Simulation summary

crystal	space group	case	method	result
Cu5Zn6	No. 71	-	r2SCAN	lattice constant a 4.014 Å; lattice constant b 6.011 Å; lattice constant c 11.88 Å; density 8.226 g/cm³; mean distance to the nearest neighbour 2.490 Å; shortest distance between two atoms 2.451 Å
La2TaN3O	No. 71	(100) facet, film thickness 7.9 Å	LDA	calculated band gap 1.0 eV